DFT results

DFT-PBEsol gives GeSnC (Imma) an energy relative to the ordered I41md structure of -162.7 meV per atom. DFT-r2SCAN predicts that ZrSnO4 (P-42_1m) has an energy relative to the ordered I41md structure of -0.246 meV per atom.